Simulation summary

| Crystal | Symmetry | Case | Method | Remark | Result |
|---|---|---|---|---|---|
| Ag2BeSiTe4 | I-4 | - | HSE06+D3 | - | net magnetic moment μ 0.00 μB/atom |
| tetragonal silicon(IV) sulfide | No. 122 | Pd-on-Si substitution (PdSi) | the study of a defect (r2SCAN, against HSE06's band edges) | - | E$_{f}$(defect) at E$_{F}$ = (E$_{V}$ + E$_{C}$)/2 for the most favorable chemical potentials 2.05 eV |
| BeHg$_{7}$Sr$_{8}$S$_{16}$ | No. 2 | - | DFT-r2SCAN | - | bulk modulus B 20 GPa |
| TaBa$_{3}$NaO$_{6}$ | No. 167 | - | DFT-HSE06 | - | net magnetic moment μ 0.00 μB/atom |
| Sr4Bi6O19 | I23 | - | DD-r2SCANH with spin-orbit coupling | - | energy by which the lowest direct gap exceeds the band gap with the DD-r2SCANH functional 0.00 eV |
| Mn$_{2}$B$_{3}$ | No. 63 | - | DFT-r2SCAN | the magnetic order is undecided | net magnetic moment μ 0.00 μB/atom |
| Ga$_{3}$Fe$_{3}$Mn$_{2}$ | No. 65 | - | DFT-r2SCAN | - | D$_{calc}$ 7.87 g/cm³; energy relative to the most stable decomposition products 41 meV/atom; cohesion energy 3.76 eV atom⁻¹; Fermi-level density of states 0.42 per eV per atom |
| Heusler Ga$_{2}$RhLi (111) | - | - | DFT-r2SCAN | on (111), C next to Ga, H to Rh | dissociative chemisorption energy of CH$_{4}$ with fragments on neighbouring sites at the r²SCAN level 0.38 eV |